Computed values

Crystal, Symmetry, Case, Functional, Remark, Result
Zn2LaMg2, -, "thin film exposing the (100) face, about 9 Å thick (on the ordered crystal's own axes)", r2SCAN, -, WF 3.3 eV
RuSeTe, "P213, #198", -, rVV10, doubtful: it includes the strain energy of another functional's geometry, E_form -0.2 eV/atom
Bi3In3TeSe5, "Cm, #8", -, r2SCAN, -, bulk modulus 23 GPa
SnPbSr2O6, "P21/c, #14", "substitutional antimony on the lead site (Sb_Pb), 1 in 4", PBEsol, -, calculated largest spacing between adjacent energy levels near the Fermi level 1.216 eV; calculated energy of the lowest unoccupied state relative to the highest occupied state 0.000 eV
Nb2Ta2CN3, "P-3m1, #164", "(11-20) face, 4.6 Å film", PBEsol, -, electronic DOS in a window of about ±0.2 eV centered on the Fermi energy 0.644 states/eV per atom
CaPd4In2, -, "(100) film, about 12 Å thick (on the ordered crystal's own axes), with Ba for the outermost Ca", PBEsol, -, mean nearest-neighbour distance 2.685 Å; thickness t measured between outermost atomic centres 11.52 Å; nearest-neighbour separation between a substitutional atom and the host film 3.028 Å
AlGa2Zr, "I-4m2, #119", "(1 0 0) face, 5.8 Å film", PBEsol, -, WF 4.1 eV
In5Pt, "I4/mcm, #140", "(1 1 0) face, 10.5 Å film", PBEsol, -, WF 4.1 eV
AuBa2O2I, "R-3m, #166", -, PBEsol, -, calculated electronic band gap 2.1 eV
Zn2PAt, "I-42d, #122", -, PBEsol, -, bulk modulus 46 GPa
Ga2HgSe2, "C2/m, #12", -, PBE0+SOC, doubtful: it relaxed to a cell whose proportions differ from the given one's by over 8%, calculated electronic band gap 2.5 eV
AlWNb6, "Pm-3, #200", "substitutional cadmium on the aluminum site (Cd_Al), 1 in 4", r2SCAN+SOC, doubtful: it includes the strain energy of another functional's geometry, substitution energy 1.5 eV